First-principles data

Q: What does GGA-PBEsol give for Al3Ni2 [R-3m] (+2% biaxial strain in the (11-20) plane)?
A: The average volume per atom is 14 Å^3/atom.

Task: estimate the MACE-MPA-0 (machine-learned potential) result for Co4HfNbSi4 [#65] (+1.6% isotropic strain within the (010) plane).
Answer: average volume per atom 13 Å^3/atom

Q: What does MACE-MPA-0 (machine-learned potential) give for BaPdNiAs2 [#119] (-0.5% isotropic strain within the (110) plane)?
A: The average volume per atom is 22 Å^3/atom.

Q: What does PET-OMat-S (machine-learned potential) give for Mg2ZnO3 [#164] (-0.8% isotropic strain within the (0001) plane)?
A: The average volume per atom is 10 Å^3/atom.

Q: What does MACE-MPA-0 (machine-learned potential) give for Fe7Ni [Im-3m] (-1.5% uniaxial strain along [110])?
A: The average volume per atom is 12 Å^3/atom.

Q: What does r²SCAN give for PdNiSi [#156] (remark: doubtful: it relaxed to a cell whose proportions differ from the given one's by over 8%)?
A: The average volume per atom is 13 Å^3/atom.

Task: estimate the r²SCAN result for LaScAl2O6 [#155].
Answer: average volume per atom 10 Å^3/atom

Q: What does GGA-PBEsol give for PbSi3O8 [#71]?
A: The average volume per atom is 9 Å^3/atom.